DFT results

When RbSrNpBr6 (No. 163) is calculated with r²SCAN+U, the fully spin-polarised energy range at the top of the valence band is 1.54 eV and the spin splitting between the conduction band edges is 0.85 eV.

When La2MnIr3Si4 (No. 115) is calculated with r2SCAN, the cell volume per atom is 17.8 Å3/atom.

We ran r²SCAN+U on Zn2Mo3O8 (No. 186) and found that its B/G is 2.54, its longitudinal sound velocity vL is 6.77 km s⁻¹, its transverse speed of sound is 3.44 km s⁻¹, its mean acoustic wave velocity is 3.86 km s⁻¹, its Debye temperature TD is 516 K and its amorphous limit of the lattice thermal conductivity is 1.5 W/(m·K).

When Li3PaNp2Te6 (No. 12) is calculated with r²SCAN+rVV10, the computed band gap including spin-orbit coupling is 0.00 eV.

We ran r²SCAN+rVV10 on Ba3Mg2Bi4 (No. 12) and found that its ε′(633 nm) is 16 and its imaginary permittivity ε″ at 633 nm is 8.2.

When TiCrMnIr (No. 216) is calculated with r2SCAN, the incompressibility is 167 GPa.

We ran r2SCAN on BaLaCdTaO6 (No. 8) and found that its me* is 1.80 mₑ.

We ran r2SCAN on La3LuZr4O14 (No. 166) and found that its density of states effective mass for electrons is 0.81 mₑ, its conduction-band effective DOS at room temperature is 1.8e+19 per cm³, its splitting between the lowest and second-lowest conduction bands is 0.82 eV, its hole eff. mass is 2.2 mₑ, its hole DOS effective mass is 7.5 mₑ and its valence band effective density of states Nv at room temperature is 5.1e+20 per cm³.

When W3Cr (No. 225) is calculated with r2SCAN, the relative change in magnetic moment per unit volumetric strain, (dM/M)/(dV/V) is 9.50 and the B is 295 GPa.

We ran r2SCAN on Co2B (No. 62) and found that its mass density is 8.20 g/cm^3. Experiment gives Co2B (I4/mcm) a density of 8100 kg/m³, or 8.1 g/cm³.

We ran r2SCAN on Ni8GaAs2 (No. 71) and found that its cell volume per atom is 11.6 Å3/atom.

We ran r²SCAN+rVV10 on IrS4 (No. 14) and found that its Ir 5d projected DOS at the Fermi level (states/eV per Ir atom) is 0.56 and its S 3p projected DOS at the Fermi level (states/eV per S atom) is 0.40.

We ran r2SCAN on the 119Sn Mössbauer effect in PtAlSn (No. 216) and found that its Sn Mössbauer shift δ (w.r.t. CaSnO3 or SnO2) is 1.49 mm/s and its quadrupole splitting (QS) at the Sn site is 0.00 mm/s.

We ran r²SCAN+U on NiTi2O5 (No. 63) and found that its hydrostatic pressure coefficient of the energy gap is -0.3 meV/GPa, its computed band-gap deformation potential dE_g/d ln V is 0.06 eV, its computed logarithmic volume derivative of the minimum direct bandgap is 0.06 eV, its relative change in magnetic moment per unit volumetric strain, (dM/M)/(dV/V) is -0.01 and its B is 183 GPa.

When Cs4PbCd3Cl12 (No. 229) is calculated with r²SCAN+rVV10, the computed band gap including spin-orbit coupling is 2.89 eV.

We ran HSE06 on Na2AgBr2Cl (No. 139) and found that its computed E_gap is 3.60 eV.

When V2Ru5GaB2 (No. 127) is calculated with r2SCAN, the V 3d projected DOS at the Fermi level (states/eV per V atom) is 0.62, the Ru 4d projected DOS at the Fermi level (states/eV per Ru atom) is 0.56, the Ga 4s projected DOS at the Fermi level (states/eV per Ga atom) is 0.007, the Ga 4p projected DOS at the Fermi level (states/eV per Ga atom) is 0.090 and the B 2p projected DOS at the Fermi level (states/eV per B atom) is 0.064.

When Y3AlN2 (No. 194) is calculated with r2SCAN, the reflectance at 450 nm is 30 %, the reflectance at 550 nm is 37 %, the reflectance at 633 nm is 51 % and the reflectance at 650 nm is 52 %.

When Ba5SrAu5 (No. 12) is calculated with r2SCAN, the modulus of elasticity in shear is 11.5 GPa, the modulus of elasticity is 30.0 GPa, the Poisson ratio (ν) is 0.30, the mass density is 6.77 g/cm^3, the B is 25.6 GPa and the universal elastic anisotropy index is 1.5.

We ran r²SCAN+rVV10 on AgHf4Te8 (F-43m) and found that its ΔEf is -0.84 eV atom⁻¹.

We ran r2SCAN on DyCu4Al8 (No. 139) and found that its width of the hyperbolic frequency range is 0.00 eV and its average imaginary part of the interband relative permittivity (800–2500 nm) is 58.

We ran r2SCAN on Ti2AlB6 (No. 191) and found that its incompressibility is 243 GPa.

We ran r2SCAN on Ni5SbP (P4/mmm) and found that its Ni 3d projected DOS at the Fermi level (states/eV per Ni atom) is 0.76, its Sb 5s projected DOS at the Fermi level (states/eV per Sb atom) is 0.040, its Sb 5p projected DOS at the Fermi level (states/eV per Sb atom) is 0.50 and its P 3p projected DOS at the Fermi level (states/eV per P atom) is 0.37.

We ran r2SCAN on Ce4CNH2 (No. 10) and found that its N 2p PDOS per atom integrated over occupied states is 3.8, its EF-referenced center of mass of the occupied N 2p partial DOS is -3.34 eV, its H 1s PDOS per atom integrated over occupied states is 1.2 and its EF-referenced center of mass of the occupied H 1s partial DOS is -4.85 eV.